Calculated properties

DFT (r2SCAN) gives LaRhPd (Imma) a colour CIELAB (L*) of 79, a colour CIELAB (a*) of 4, a colour CIELAB (b*) of 2 and a colour CIELAB (C*) of 4.
r2SCAN+rVV10 gives monoclinic C7H7CaNO6 (C2/c, no. 15) a volume of 10.1 Å³/atom.
DFT (r2SCAN) predicts that orthorhombic Cr3GaC (Cmcm, no. 63) has a states at the Fermi level of 0.57 per eV per atom.
DFT (r2SCAN) predicts that monoclinic LaAlS3 (P2_1/c, no. 14) has a distance to the next valence band of 0.00 eV.
DFT (r2SCAN) gives Ti3AgZn4 (Pmmm) an energy of formation of -0.14 eV/atom.
DFT (r2SCAN) predicts that monoclinic Ba3Au2Sn2 (C2/m, no. 12) has an elastic constant (C44) of 23.1 GPa, an elastic constant (C55) of 18.8 GPa, an elastic constant (C66) of 8.8 GPa, an elastic constant (C15) of 3.0 GPa, an elastic constant (C25) of 5.1 GPa and an elastic constant (C35) of 5.0 GPa.
DFT (r2SCAN) predicts that orthorhombic La2Ni3Ga5 (Ibam, no. 72) has a field gradient Vzz (La) of -2.17 ×10²¹ V/m², a field gradient's asymmetry (La) of 0.11, a quadrupole coupling size (La) of 10.8 MHz and a highest NQR line (La) of 2.32 MHz.
r2SCAN+U gives NiIrAsO6 (P-31c) a quadrupole coupling size (As) of 20.6 MHz, a highest NQR line (As) of 10.3 MHz, a field gradient Vzz (O) of -10.4 ×10²¹ V/m², a field gradient's asymmetry (O) of 0.39, a quadrupole coupling size (O) of 6.43 MHz and a highest NQR line (O) of 1.87 MHz.
DFT (r2SCAN) predicts that hexagonal SrZn2 (P6/mmm, no. 191) has a states at the Fermi level of 0.70 per eV per atom.
DFT (r2SCAN) gives tetragonal MnPt9Zn2 (P4/mmm, no. 123) a states at the Fermi level of 0.77 per eV per atom.
DFT (r2SCAN) gives Na3Sc3ZrSe8 (R-3m) a mean Bader charge (Na) of 0.86 e, a mean Bader charge (Sc) of 1.82 e, a mean Bader charge (Zr) of 2.09 e and a mean Bader charge (Se) of -1.27 e.
r2SCAN+rVV10 gives orthorhombic CsCuZrSeS2 (Cmcm, no. 63) an electron mass (along a) of 0.31 m_e, an electron mass (along c) of 9.0 m_e and an electron mass (along b) of 12 m_e.